Computed values

## lithium borocarbide (LiBC) in No. 194
PBE results
bulk modulus: 153 GPa

## MgLaB8 in No. 47
PBE results
bulk modulus: 158 GPa

## Na6NiCl8 in Fm-3m
r2SCAN+U results
bulk modulus: 25 GPa

## full-Heusler InTiNi2
r2SCAN results
bulk modulus: 164 GPa

## Na3H2(BH4) in Cc
r2SCAN results
bulk modulus: 16 GPa

## Ni2ZnSn in Fm-3m
r2SCAN results
bulk modulus: 157 GPa

## NiCo4 in No. 123
r2SCAN results
bulk modulus: 208 GPa

## RuBaGe4 in No. 140
r2SCAN results
bulk modulus: 66 GPa